LiBaAs3P4 [P-1] / r2SCAN / density ρ 3.40 g/cm³ / signed distance to the hull of all other phases (positive above) 40 meV/atom / cohesive energy of the solid 3.36 eV per atom
cubic rubidium selenide / r2SCAN+rVV10 / density ρ 3.27 g/cm³ / signed distance to the hull of all other phases (positive above) -161 meV/atom / cohesive energy of the solid 2.72 eV per atom; vs experimental value: density = 3.22 g/cm³ (cubic, 298 K), cohesive energy = 2.78 eV per atom (heats of formation)